## reaction Al(CH3CH(CH2)CH3)3* → Al(CH3CH(CH2)CH3)2* + CH3CH(CH2)CH3* on Al-terminated RuAl(100) precovered with 1.9 Me-amd per nm², 1.61 nm² cell, Me-amd: N,N'-dimethylacetamidinate
harmonic transition-state theory on rev-vdW-DF2 results
remark: this method missed its lab check on clean surfaces' barriers; the barrier may be far too high, as the path may not begin at the reactant's lowest pose; the saddle has no imaginary mode on a rigid slab; any barrier to entering the layer is left out; may be too fast, as any rise to the separated fragments isn't counted
log10 of the reactive sticking probability at 300 °C, assuming no blocking by the layer: -1.7

## diffusion of F along the fcc Rh Σ5 (210)[001] symmetric tilt GB
RPBE results
remark: the same calculation in r2SCAN missed its lab check
E_m(F_i) along [001]: 0.59 eV
E_m(F_i) along [1-20]: 1.03 eV

## α-SnO (P4/nmm), F on O's site next to N on O's site, charge 0, atom: F with 4 Sn at 2.30 to 2.44 Å, 3 O at 2.57 to 2.64 Å and 1 N at 2.75 Å, part of the defect
r2SCAN ΔSCF results
remark: such values missed their lab check, which had only other elements
F 1s BE shift referenced to the fluorine-on-oxygen defect with charge +1: -0.25 eV
initial-state term of ΔE_B(F 1s) (reference: F on the O site, defect charge +1): -0.26 eV
F 1s XPS shift due to final-state effects (referenced to fluorine substituting for oxygen in the +1 charge state): 0.01 eV

## initially clean a-HfO2 carrying 0.8 HF per square nanometre, recoil ejection of F from the surface, F atom 0.21 Å below the topmost atom, with 1 F-Hf bond to the surface, recoil along the outward surface normal, 1.19 nm² cell, 0 K
r2SCAN molecular dynamics results
remark: not checked against measurements; the fragment may still share charge with the slab where its flight was stopped; a learned potential made the glass
estimated outward kinetic energy E_k retained by the fluorine atom after ejection by a recoil of 7.94 eV: 0.11 eV

## added fluorine atom in amorphous Ti37Al27C36, in one cell, at the highest saddle of the easiest endless path, with nearby atoms Al 1.73, Ti 2.01, Al 2.54 Å away, without zero-point energy
r²SCAN results
remark: not checked against measurements; a site's energy may be too low, if the glass itself settled; a cell of the glass isn't fully settled; the settled glass's own saddles weren't calculated, which makes the barrier unsure; a most stable site has a host atom moved to another place, and a lower one may have been missed; for H in metallic glasses such barriers are mostly above the measured ones; a learned potential made the glass
activation barrier for diffusion: 1.80 eV

## transition state of the gas-phase ligand exchange Ru(CH3)Cp(CO)2 + GeH4 → RuHCp(CO)2 + GeH3CH3, singlet pathway, elementary step 2 of 2
ωB97X-D3(BJ) results
magnitude of the imaginary wavenumber: 61 1/cm
r_Ru–Ge (extra reactant–reactant bond): 2.54 angstrom
bond order (Mayer) of the additional Ru···Ge bonding interaction between the reactants: 0.52
net Hirshfeld charge on the first reactant moiety: -0.02 e

## amorphous multicomponent oxide with In, Ga and Zn cations in a mole ratio of 3:1:1, O atom (bonded to 2 In, 1 Ga and 1 Zn; 2.76 Å from the defect) at interstitial H (charge -1; as H on metal; nearest metals Zn at 1.7 Å, In at 1.8 Å, Zn at 2.8 Å, Ga at 3.1 Å and In at 3.2 Å)
r²SCAN results
remark: such values missed their lab check; a learned potential made the glass; usually not the lowest form at this charge
¹⁷O QCC (C_Q): 2.51 MHz
EFG tensor asymmetry: 0.72

## a-Si3N4 surface model with NH2 and NH terminations (areal densities of 4.3 and 4.3 nm⁻², respectively), band of the rock of NH2 bonded to Si (the lower in wavenumber of 2 such; one mode per cell) at the reacting site after the step N-H* + Hf(NMe2)4 → N-Hf(NMe2)3* + HNMe2, supercell cross-section 1.2 nm²
r2SCAN+rVV10 results
remark: not checked against measurements; one small patch, and a learned potential made the glass; the product may have lower forms
IR band intensity per simulation cell (electric field along the surface normal): 0.0 km/mol

## a-InGaO (In:Ga = 3:1), O atom (bonded to 3 In and 1 Ga; 3.83 Å from the defect) at interstitial H (charge +1; as a hydroxyl; nearest metals In at 2.7 Å, In at 2.7 Å, In at 2.8 Å, In at 2.9 Å and In at 3.0 Å)
r²SCAN results
remark: not checked against measurements; a learned potential made the glass; includes a lasting rearrangement of the glass; without the cell's charged background, about 0.2 eV higher per unit of positive charge; with the core hole its sign may differ
ΔE_B(O 1s, initial state) with respect to the pristine-film O average: 0.42 eV
O 1s binding energy shift in the initial-state approximation, relative to the same atom without the defect: 0.00 eV

## monoclinic ZrO2 (P21/c), Ti–Y defect pair (Ti_Zr–Y_Zr), charge 0, spin 1/2, about C1 symmetry, nucleus: O with 3 Zr at 2.18 to 2.22 Å and 1 O at 2.33 Å, with the most spin
DD-PBE0 on HSE06 geometries results
remark: a lower, rearranged state exists
a_iso(¹⁷O): -47.3 MHz
¹⁷O dipolar hyperfine coupling T (A∥ = a_iso + 2T): -109 MHz
eQV_zz/h at the ¹⁷O nucleus: -11.4 MHz
atomic spin population (Voronoi partitioning): 0.695 electrons

## GaN:Zr (P63mc, [Zr] = 1.2×10²¹ cm⁻³, 2.78% of Ga sites), neutral dopants in a periodic supercell, lattice constants fixed at the undoped r2SCAN values, 3m site symmetry
r²SCAN results
remark: not checked against measurements
interatomic distance from Zr averaged over its first nearest neighbors (1NN): 2.049 angstrom
shortest bond length around Zr: 2.045 angstrom
longest Zr nearest-neighbor bond length: 2.060 angstrom
distance of Zr from the ideal lattice position: 0.04 angstrom
mean radius R_1 of the replaced atom's first coordination shell in the dopant-free host: 1.948 angstrom

## 4H-SiC, Mg–P defect pair (Mg_Si–P_C), 4H polytype, charge 0, spin 1/2, on the quasi-cubic site of C and the quasi-cubic site of Si, about Cs symmetry, nucleus: P with 3 Si at 2.13 to 2.15 Å and 1 Mg at 2.34 Å, part of the defect, 3.22 Å from the atom with the most spin
HSE results
remark: rough, as it's sensitive to the k-mesh; the isotropic part lacks core polarization
A_iso(³¹P): 57.8 MHz
³¹P dipolar HFC A_dip (A∥ = A_iso + 2A_dip): 14.6 MHz

## amorphous Ga-Zn oxide (Ga:Zn = 5:1), O atom (bonded to 3 Ga; 2.36 Å from the defect) at interstitial H (charge -1; as a hydroxyl; nearest metals Ga at 2.4 Å, Ga at 2.6 Å, Ga at 2.7 Å, Zn at 3.0 Å and Ga at 3.2 Å)
LAK on r2SCAN geometries results
remark: such values missed their lab check; a learned potential made the glass; metals trap two of the electrons
¹⁷O QCC (C_Q): 5.56 MHz

## pristine InP (110) facet, Si atom (in H2ISi; bonded to 2 H and I, and to P of the surface) of reacted SiH2I2 (split into H2ISi (on In and P) and I (on In)), at a coverage of 0.68/nm²
HSE06 ΔSCF on r2SCAN+rVV10 geometries results
remark: not checked against measurements; other products may be lower
Si 2p3/2 binding energy shift with respect to Si bound to 2 H and 2 I atoms in gaseous SiH2I2: -1.78 eV

## the reaction Hf(MeCp)2(NH)* → Hf(MeCp)2N* + H* on Hf/N-terminated HfN(100)
optB88-vdW//rev-vdW-DF2 results
remark: this method puts whole depositions too far uphill; an adsorbate's ring lies on the surface, and has nearly left its metal
reaction energy with each species adsorbed separately: 0.14 eV

## Sb in place of one Ta atom 0.9 Å below the N-terminated ε-TaN(10-11) surface, Sb relaxes off the site
r2SCAN+rVV10 on rescaled rev-vdW-DF2 geometries results
remark: the same calculation in rev-vdW-DF2 missed its lab check on pure metals; metastable, as a structure with a displaced host atom lies lower
E_subst for Sb replacing Ta, with μ(Sb) = E(SbH3, gas) − (3/2)E(H2, gas) and μ(Ta) = E(solid Ta) per atom: 1.23 eV
impurity segregation energy, E(this site) − E(same site type 3.3 Å deep): -2.51 eV

## an extra C atom in amorphous Ru72B28, mean over cells, without zero-point energy
RPBE on rescaled r2SCAN geometries results
remark: not checked against measurements; a site's energy may be too low, if the glass itself settled; a most stable site has a host atom moved to another place, and a lower one may have been missed; for H in metallic glasses such barriers are mostly above the measured ones; a learned potential made the glass
activation barrier for diffusion: 1.55 eV

## amorphous multicomponent oxide with In, Ga and Zn cations in a mole ratio of 2:1:1, O atom (bonded to 3 In and 1 Ga at 1.93 to 2.22 Å), defect-free, melt-quenched sample 8
r²SCAN results
remark: such values missed their lab check; a learned potential made the glass
¹⁷O QCC (C_Q): -2.04 MHz
EFG tensor asymmetry: 0.79

## adsorbate-free MgO(100), ordered monolayer of the alcohol C10H5F17O (R-OH → RO* + H*, R = 1H,1H,2H,2H-perfluorodecyl, H* on a surface anion), surface density 2.84 molecules per nm², 1 in each cell
rev-vdW-DF2 results
remark: this kind of calculation missed its lab check; such changes were mostly too negative; protons moved, so the layer isn't quite the equation's product
Φ_coated − Φ_uncoated (step in E_vac at zero band bending): 0.10 eV

## SrTiO3 in non-crystalline form, reaction Ti-O + H2 → Ti-H + H-O of one molecule with one Ti-O bond, Ti–O scission at a site chosen as representative, 1.99 Å bond, target Ti bound to 5 O, leaving-group O shared by 2 Ti and 2 Sr at 86°, 97° and 101° to the cleaved bond
rev-vdW-DF2 on r2SCAN+rVV10 geometries results
remark: the same calculation in r2SCAN+rVV10 missed its lab check on reaction energies; a learned potential made the glass; other bonds change too; the search is unsure in glasses with a metal; reducing the cations instead may be far more favourable
ΔE_rxn (vs. free molecule + empty glass, negative = favourable): 1.31 eV

## interstitial H in amorphous In-Ga-Zn oxide (In:Ga:Zn = 1:2:1), 171-atom sample no. 1
DD-PBE0 + transition-state theory with r2SCAN prefactors results
remark: a learned potential made the glass; the activation energy is too high, to judge by measurements
common logarithm of the defect's diffusion coefficient in cm² s⁻¹, charge state +1, 100 °C: -18.8

## bare Ir(111), Cl atom (in Cl4W; bonded to W) of the adsorbed product of the step WCl5 → WCl4* + Cl*, coverage 0.98 per nm²
r2SCAN+rVV10 results
remark: the product may have lower forms
length of the Cl–W bond: 2.28 angstrom
z − z(top heavy atom of the adsorbate-free surface): 3.9 angstrom

## WC (P-6m2), substitutional Rh on the C site
optB86b-vdW on r2SCAN geometries results
remark: not checked against measurements
solution energy of Rh relative to bulk Rh and diamond: 7.41 eV

## tetragonal MgF2, substitutional Ba on the Mg site
HSE results
ZPL position for electron capture by a center of charge +1: 9.15 eV
reorganization energy for electron capture by the q = +1 defect: 2.69 eV
⟨ħω⟩ (e⁻ capture, initial q = +1): 65 meV
lower-bound estimate of the Huang–Rhys parameter S for electron trapping in charge state +1: 41.4
classical CC-diagram barrier to nonradiative electron trapping by a defect of charge +1: 3.87 eV
PL peak position for radiative electron capture by the +1 charge state: 6.46 eV

## a free-standing (-111) film of 5 cation layers cut from monoclinic (P21/c) Hf0.5Zr0.5O2, Hf and Zr in alternate planes, with 4 HF taken up on each face per 44 Å² cell
PBEsol on r2SCAN+rVV10 geometries results
remark: not checked against measurements; sensitive to the arrangement of H
absolute value of the vacuum-level discontinuity across the film: 0.02 eV

## Ni2Al3 (P-3m1), one Br atom captured by the Al monovacancy, energetically preferred Al site, Br adjacent to 5 Ni and 3 Al, includes forming the vacancy, bromine uptake from HBr giving off H2, removed atom going to pure aluminum
RPBE on rescaled r2SCAN geometries results
remark: not checked against measurements
E_sol (no ZPE): 3.61 eV
solution energy including r2SCAN zero-point energy: 3.61 eV

## amorphous HfAl2O5, reaction Al-O + H2 → Al-H + H-O of one molecule with one Al-O bond, at one 1.8 Å bond picked for a low transition state, with the attacked Al bonded to 4 O, and the leaving O to 3 Al at angles of 120° and 131° to the bond
r2SCAN+rVV10 results
remark: this method missed its lab check on reaction energies; a learned potential made the glass; other bonds change too; the search is unsure in glasses with a metal; includes a lasting rearrangement of the glass
Gibbs free energy of reaction at 25 °C with each gas at 1 bar: 1.15 eV
Gibbs free energy of reaction at 400 °C with each gas at 1 bar: 1.65 eV
Gibbs free energy of reaction at 900 °C with each gas at 1 bar: 2.33 eV

## gaseous SnCl4(NH3), name: amminetetrachlorotin
binary-encounter-Bethe (BEB) theory on G0W0 levels//ωB97X-D3(BJ) results
remark: not checked against measurements
total ionization cross section at an incident electron energy of 100 eV: 19.4 Å²
total ionization cross section at an incident electron energy of 200 eV: 14.9 Å²
total ionization cross section at an incident electron energy of 500 eV: 8.47 Å²
total ionization cross section at an incident electron energy of 1000 eV: 5.06 Å²

## bilayer of PtSSe (S-Pt-Se from the bottom) on PtSSe (Se-Pt-S from the bottom) midway between AcB CbA and AcB AcB stacking, site order: bottom to top, uppercase = anion
HSE06-D3(BJ) on r2SCAN+rVV10 geometries results
remark: not checked against measurements; sensitive to the layer spacing, which this method didn't relax
ΔE vs. AcB CbA stacking: 2.65 meV per unit cell

## amorphous SiOₓ with x = 1.75 (modelled as Si40O70), reaction Si-Si + HCl → Si-Cl + H-Si of one molecule with one Si-Si bond, at one 2.29 Å bond picked as typical, with the attacked Si bonded to 3 O and 1 Si, and the leaving Si to 3 O and 1 Si at angles of 108°, 109° and 111° to the bond, at the transition state
r2SCAN+rVV10 results
remark: the glass is a bond-switching model; other bonds change too
Bader charge on the attacked Si atom: 3.16 e
q_Bader(leaving Si): 3.16 e
atoms-in-molecules (AIM) net charge of the molecule's chlorine: -0.71 e
Bader charge of the transferred hydrogen: -0.79 e

## bixbyite In2O3 (Ia-3), H–O defect pair (H_i–O_i), μ_tot(q = +2) = 1 μB, μ_tot(q = +1) = 0 μB, q = +1 in a metastable atomic configuration
HISS results
remark: the pair isn't bound at some charges; such values missed their lab check
E_rel (q = +2, from the q = +1 geometry): 1.41 eV
HR factor, q = +2, starting at the q = +1 geometry: 39
effective phonon frequency ħΩ for charge state +2 in the +2/+1 configuration coordinate diagram: 33 meV
E_rel (q = +1, from the q = +2 geometry): 1.69 eV
HR factor, q = +1, starting at the q = +2 geometry: 39
effective phonon frequency ħΩ for charge state +1 in the +2/+1 configuration coordinate diagram: 41 meV

## Ga on As's site near the interface of Al2O3 on cation-terminated In0.5Ga0.5As(001), 0.7 Å into the In0.5Ga0.5As from interface 2, the lower cation-terminated (001) face of In0.5Ga0.5As against Al2O3, at a site bonded to 2 Ga + 2 In
HSE results
remark: one site in one model; one charge is only metastable; its depth differs with its charge; this method missed its lab check
vertical CTL from q = -1 to q = -2 with respect to the In0.5Ga0.5As VBM: 1.06 eV
reorganisation energy released in charge state -2 after vertical charge transition from -1: 0.31 eV
vertical CTL from q = -2 to q = -1 with respect to the In0.5Ga0.5As VBM: 0.46 eV
reorganisation energy released in charge state -1 after vertical charge transition from -2: 0.28 eV
mass-weighted displacement ΔQ between charge states -1 and -2: 3.9 amu^½ Å